{"formula": "NbN in contact with CdZnTe2(110)", "xc": "r2SCAN with HSE06 band edges", "remark": "this method failed a lab check: a barrier's change between two contacts on one III–V crystal; this method failed a lab check: a barrier's change between two nitrides or other such compounds on Si or Ge", "electron barrier [eV]": 0.66, "hole barrier [eV]": 0.82}
{"formula": "IrSi in contact with Si(100), with segregated Er", "xc": "r2SCAN with HSE06 band edges", "remark": "this method failed its lab check; 4f levels left out", "electron barrier [eV]": 0.52, "hole barrier [eV]": 0.60}
{"formula": "hexagonal Ni3N(0001)/trigonal SrMg2Sb2(0001) interface", "xc": "r2SCAN+rVV10 with HSE06 band edges", "remark": "this method failed a lab check: a barrier's change between two metals on one substrate", "electron barrier [eV]": 0.36, "hole barrier [eV]": 0.94}
{"formula": "TiPt3 in contact with InAlAs2(001)", "xc": "r2SCAN with HSE06 band edges", "remark": "this method failed its lab check", "electron barrier [eV]": 0.53, "hole barrier [eV]": 0.83}
{"formula": "P-6m2 MoC(10-11) on P-3m1 Ge2Sb2Te5(0001)", "xc": "r2SCAN+rVV10 with HSE06 band edges", "remark": "this method failed a lab check: a barrier's change between two metals on one substrate", "electron barrier [eV]": -0.13, "hole barrier [eV]": 0.46}
{"formula": "YCo5 in contact with 3C-SiC(100)", "xc": "r2SCAN with HSE06 band edges", "remark": "this method failed its lab check", "electron barrier [eV]": 0.37, "hole barrier [eV]": 1.85}
{"formula": "YGe on c-BN(110)", "xc": "r2SCAN with HSE06 band edges", "remark": "this method failed its lab check", "electron barrier [eV]": 2.60, "hole barrier [eV]": 3.18}
{"formula": "Sb in contact with Si(111)", "experiment": "Sb on Si: Schottky barrier for electrons 0.3 eV (100 to 200 K, n-type, polycrystalline contact, (111) and (100) faces, C-V), Schottky barrier for holes 0.6 eV (single crystal, (111) face, p-type Si, Sb thickness in monolayer regime, synchrotron core-level spectroscopy)", "xc": "r2SCAN with HSE06 band edges", "electron barrier [eV]": 0.35, "hole barrier [eV]": 0.77}